ordered AlP0.25As0.5Sb0.25 in R3m, +1% uniaxial strain along [0001] by DFT-r2SCAN (remark: without LO-TO splitting) → highest phonon wavenumber at q = 0 (without LO–TO splitting) 427 cm^-1
W2Mo2Ir3Pt in Cmm2 by optB88-vdW → formation energy -0.34 eV atom⁻¹
InGa2BP4 in Cm by DFT-HSE06 → formation energy -0.25 eV atom⁻¹
LaIn4AgS8 in R3m by DFT-HSE06 → E_mix (ref. La5AgS8 and In5AgS8, both F-43m) 45.89 meV per atom
Ra2TeF2 in I4/mmm by optB88-vdW → computed energy gap 2.39 eV
CsScCdCl6 in P312 by PET-MAD-S 1.6 (machine-learned potential) (remark: without LO-TO splitting) → highest phonon wavenumber at q = 0 (without LO–TO splitting) 309 cm^-1
Ti2VSi2 in P4/mbm, +0.5% uniaxial strain along [110] by HISS → average volume per atom 14.1 A^3/atom
Mn2GaSi in P4/mmm by DFT-r2SCAN → magnetic moment per atom 1.23 μB/atom
ordered Sr2SeBr0.5Cl1.5 in Cm by DFT-r2SCAN (remark: without LO-TO splitting) → highest phonon wavenumber at q = 0 (without LO–TO splitting) 196 cm^-1
Sn7C in Pmm2, -0.75% uniaxial strain along [001] by MS2 → density of states within about 0.2 eV of the Fermi energy 0.180 states/eV per atom
Cs2MgH4 in I4/mmm, +1.2% biaxial strain in the (100) plane by HISS → computed min. direct gap 4.644 eV
YGa4AlP6 in P3m1 by DFT-r2SCAN → mass density 3.669 g/cm^3, average distance from each atom to its closest neighbor 2.398 Å, cell parameter a 3.910 Å, lattice parameter c 19.84 Å, first-shell ⟨d⟩ at the P site 2.414 Å